Calculated properties

crystal  case  theory  remark  result
OH-terminated α-cristobalite SiO₂(101) with 4.9 single Si-OH groups per nm²  band of the Si-H stretch of SiH3 bonded to O (3 modes per cell) at the reacting site after the step O-H* + SiH3(NiPr2) → O-SiH3* + HNiPr2, 1.6 nm² surface cell  r2SCAN+rVV10  such values missed their lab check in r2SCAN+rVV10; the product may have lower forms  harmonic frequency ω of the band's lowest-frequency mode 2217 cm⁻¹; harmonic vibrational frequency of the band's highest mode 2240 cm⁻¹; harmonic wavenumber for polarization perpendicular to the surface 2232 cm⁻¹; harmonic wavenumber for an electric field parallel to the surface 2224 cm⁻¹
β-Si₃N₄(0001) with 6.0 NH₂/nm² and 6.0 NH/nm²  band of the symmetric C-H stretch of CH3 bonded to N (4 modes per cell) at the reacting site after the step N-H* + Hf(NMe2)4 → N-Hf(NMe2)3* + HNMe2, 1.5 nm² surface cell  r2SCAN+rVV10  such values missed their lab check in r2SCAN+rVV10; the product may have lower forms  harmonic frequency ω of the band's lowest-frequency mode 2890 cm⁻¹; harmonic vibrational frequency of the band's highest mode 2933 cm⁻¹; harmonic wavenumber for polarization perpendicular to the surface 2922 cm⁻¹; harmonic wavenumber for an electric field parallel to the surface 2906 cm⁻¹
(2×1) Si(001) with H termination everywhere else  band of the rock of SiH3 bonded to Ge (2 modes per cell) at the reacting site after the step SiH3CH3(g) → SiH3* + CH3* (at neighbouring atoms of two dimers in one row (bare Ge and bare Ge)), 2.4 nm² surface cell  r2SCAN+rVV10  the product may have lower forms  harmonic frequency ω of the band's lowest-frequency mode 507 cm⁻¹; harmonic vibrational frequency of the band's highest mode 512 cm⁻¹